Simulation summary

Compound; Case; Functional; Remark; Result
reaction CoCl* → Co* + Cl* on Co/Si-terminated CoSi(100) precovered with 15.4 Si per nm²; supercell area of 1.17 nm²; harmonic transition-state theory on optB88-vdW//rev-vdW-DF2; "the same calculation in rev-vdW-DF2 missed its lab check on clean surfaces' barriers; the surface itself rearranges; the layer rearranges into a higher form than its reference, and a lower one may exist"; "log10 of the forward rate constant in s⁻¹ (200 °C) 13.0; log10 of the forward rate constant in s⁻¹ (300 °C) 13.0; log10 of the forward rate constant in s⁻¹ (400 °C) 12.9; log10 of the backward rate constant in s⁻¹ (300 °C, per site at unit coverages) 1.7"
reaction MoCp(CO)2(NO)* → Mo(CO)2(NO)* + (Cp)* on Mo(110) precovered with 1.7 (Cp) per nm²; supercell area of 1.75 nm²; harmonic transition-state theory on r²SCAN+rVV10//rev-vdW-DF2; "the same calculation in rev-vdW-DF2 missed its lab check on clean surfaces' barriers; an adsorbed state may be short-lived; it may split as it lands; the barrier may be too high, as the path starts above the reactants' lowest state; may be too fast, as any rise to the separated fragments isn't counted"; "log10 of the forward rate constant in s⁻¹ (200 °C) -18.1; log10 of the forward rate constant in s⁻¹ (300 °C) -12.6; log10 of the forward rate constant in s⁻¹ (400 °C) -8.8"
surface reaction CH3NC(CH2)N_ads → CH2CN_ads + CH3N_ads on RuAl(100), Al termination; -; harmonic transition-state theory on optB88-vdW//rev-vdW-DF2; the same calculation in rev-vdW-DF2 missed its lab check on barriers; "log10 of the forward rate constant in s⁻¹ (200 °C) 1.0; log10 of the forward rate constant in s⁻¹ (300 °C) 3.2; log10 of the forward rate constant in s⁻¹ (400 °C) 4.8; log10 of the backward rate constant in s⁻¹ (300 °C, per site at unit coverages) 9.2"
the reaction NH3* + I* → NH2* + HI* on Si-terminated NiSi2(111); -; harmonic transition-state theory on RPBE//rev-vdW-DF2; a lower minimum lies just before the saddle; "log10 of the forward rate constant in s⁻¹ (200 °C, per site at unit coverages) 4.5; log10 of the forward rate constant in s⁻¹ (300 °C, per site at unit coverages) 6.3; log10 of the forward rate constant in s⁻¹ (400 °C, per site at unit coverages) 7.5"